Formula	System	Theory	Result
third transition state in the aqueous cleavage of the Si-Ge bond of Si(SiH3)2(OH)-GeH3 (a cluster model of SiGe) by F⁻	3 further explicit waters, etchant at 1 mol/L, associative path; at this point: H transfer	ωB97M-V/SMD//B3LYP-D4	partial charge on the central Si from IAO population analysis 1.10 e; IAO charge on the leaving Ge -0.13 e
second intermediate in the aqueous cleavage of the Si-Ge bond of Si(OSiH3)2(GeH3)-GeH3 (a cluster model of SiGe under its native oxide) by OH⁻	3 further explicit waters, etchant at 1 mol/L, associative path; at this point: with the bond broken and a new group on the center	ωB97M-V/SMD//B3LYP-D4	partial charge on the central Si from IAO population analysis 1.55 e; IAO charge on the leaving Ge -0.42 e
second intermediate in the aqueous cleavage of the Si-Si bond of SiH2(OH)-Si(SiH3)3 (a cluster model of silicon) by HF	3 further explicit waters, etchant at 1 mol/L, associative path; at this point: with the bond broken and a new group on the center	ωB97M-V/SMD//B3LYP-D4	partial charge on the central Si from IAO population analysis 1.45 e; IAO charge on the leaving Si -0.50 e; new-bond Si–F Wiberg index 0.61
third transition state in the aqueous cleavage of the Si-Ge bond of Si(GeH3)(OH)2-GeH3 (a cluster model of SiGe) by water (helped by ethylenediamine)	3 further explicit waters, etchant at 1 mol/L, associative path; at this point: H transfer	ωB97M-V/SMD//B3LYP-D4	partial charge on the central Si from IAO population analysis 1.54 e; IAO charge on the leaving Ge -0.09 e
third transition state in the aqueous cleavage of the Si-H bond of Si(SiH3)3-H (a cluster model of silicon) by OH⁻ with N(CH3)4⁺	3 further explicit waters, etchant at 1 mol/L, its parts already together, associative path; at this point: 2 H transfers	ωB97M-V/SMD//B3LYP-D4	partial charge on the central Si from IAO population analysis 0.52 e; IAO charge on the leaving H -0.44 e
intermediate in the aqueous cleavage of the Si-C bond of Si(OH)3-CH2SiH3 (a cluster model of SiC or SiCO) by HF	2 further explicit waters, etchant at 1 mol/L, dissociative path; at this point: with the bond broken and nothing in its place	ωB97M-V/SMD//B3LYP-D4	partial charge on the central Si from IAO population analysis 1.89 e; IAO charge on the leaving C -0.89 e
intermediate 2 of the aqueous SiF₃-GeH₃ + HF reaction (Si-Ge bond breaking, cluster model of SiGe)	3 further explicit waters, etchant at 1 mol/L, associative path; at this point: with the bond broken and a new group on the center	ωB97M-V/SMD//B3LYP-D4	partial charge on the central Si from IAO population analysis 2.20 e; IAO charge on the leaving Ge -0.33 e
the second intermediate in the aqueous cleavage of the Si-Si bond of Si(OH)3-SiH3 (a cluster model of silicon) by F⁻	2 further explicit waters, etchant at 1 mol/L, associative path; at this point: with the bond broken and a new group on the center	ωB97M-V/SMD//B3LYP-D4	partial charge on the central Si from IAO population analysis 1.99 e; IAO charge on the leaving Si -0.26 e; new-bond Si–F Wiberg index 0.61
third intermediate in the aqueous cleavage of the Si-Si bond of Si(OSiH3)3-SiH3 (a cluster model of silicon under its native oxide) by water	3 further explicit waters, in pure water, associative path; at this point: with the bond broken and a new group on the center	ωB97M-V/SMD//B3LYP-D4	partial charge on the central Si from IAO population analysis 1.93 e; IAO charge on the leaving Si -0.21 e
third transition state in the aqueous cleavage of the Si-Si bond of Si(OH)2-Si on an edge of a ten-atom cage cut from silicon and capped with H, as on a (100) face (a cluster model of silicon) by OH⁻	3 further explicit waters, etchant at 1 mol/L, associative path; at this point: H transfer	ωB97M-V/SMD//B3LYP-D4	partial charge on the central Si from IAO population analysis 1.57 e; IAO charge on the leaving Si -0.18 e
second transition state in the aqueous cleavage of the Si-Ge bond of SiH2(GeH3)-GeH3 (a cluster model of SiGe) by water (helped by F⁻)	3 further explicit waters, etchant at 1 mol/L, direct path with no adduct; at this point: H transfer	ωB97M-V/SMD//B3LYP-D4	partial charge on the central Si from IAO population analysis 0.89 e; IAO charge on the leaving Ge -0.09 e
third transition state in the aqueous cleavage of the Si-Si bond of Si(SiH3)(OH)2-SiH3 (a cluster model of silicon) by water (helped by ethylenediamine)	3 further explicit waters, etchant at 1 mol/L, associative path; at this point: H transfer	ωB97M-V/SMD//B3LYP-D4	partial charge on the central Si from IAO population analysis 1.52 e; IAO charge on the leaving Si -0.27 e